Computed values

r2SCAN+rVV10 run on initially bare monoclinic ZrO2 (-111) surface at a HCl coverage of 10.5 nm⁻², 1.33 nm² cell (remark: a rebuilt layer, which a real surface needn't reach) finished: average Bader charge before modification on lifted surface O bonded to 3 added H = -1.21 e, final mean Bader charge on lifted surface O with 3 bonds to added H = -1.21 e
ωB97X-D3(BJ) run on gaseous AgCl(CNMe), name: chloro(methyl isocyanide)silver finished: Ag Hirshfeld charge = 0.28 e, Cl Hirshfeld charge = -0.46 e, Hirshfeld charge on the methyl isocyanide ligand = 0.19 e
CCSD(T)//ωB97X-D3(BJ) run on gas-phase dissociative electron attachment e⁻ + IrMe(CO)2 → IrMe(CO)⁻ + CO (remark: not checked against measurements) finished: thermochemical onset at 0 K = -0.28 eV
r2SCAN-D4//ωB97X-D3(BJ) run on the gas-phase dissociative electron attachment e⁻ + ZnCl2(OMe2) → ZnCl(OMe2) + Cl⁻ (remark: not checked against measurements) finished: thermochemical onset at 0 K = 1.03 eV
PBE0-D3(BJ)//ωB97X-D3(BJ) run on capture of a free electron by vapor-phase MnH(CO) with dissociation to MnH⁻ + CO (remark: not checked against measurements) finished: thermochemical onset at 0 K = 0.18 eV
LAK on r2SCAN geometries run on tantalum-doped R3m InGaZnO4 with a dopant concentration of 1.4×10²¹ cm⁻³ (11.1% of the indium sites), crystal with Ga and Zn in separate layers, periodic array of neutral dopants, at the undoped r2SCAN lattice, no spin-orbit coupling (remark: not checked against measurements; its carriers are neither clearly free nor bound) finished: electron–dopant coupling strength (RMS matrix element × cell volume, Δk = 0.73 Å⁻¹, 1.51 eV from the CB edge) = 30 eV Å³
r2SCAN+rVV10 on rescaled r2SCAN geometries run on Ir (Fm-3m), interstitial P, most stable site, P next to 6 Ir, P taken from PH3 with release of H2 (remark: not checked against measurements; the small cell strains the interstitial, raising its energy) finished: E_sol (no ZPE) = 3.25 eV, zero-point-corrected dissolution energy (zero-point term from r²SCAN) = 3.10 eV
r2SCAN+rVV10 run on W(110) (clean surface), reaction MoCl5 → MoCl4* + Cl* at a full inhibitor layer of trimethylamine (bound by NMe3 → C3H8N* + ½ H2; 3.4 per nm²), less one molecule per cell,, 1.48 nm² cell (remark: an unconfirmed saddle) finished: r‡(Mo–Cl) for the reacting atoms = 3.15 Å, r‡(Mo–W) for the reacting atoms = 2.60 Å, r‡(Cl–W) for the reacting atoms = 2.67 Å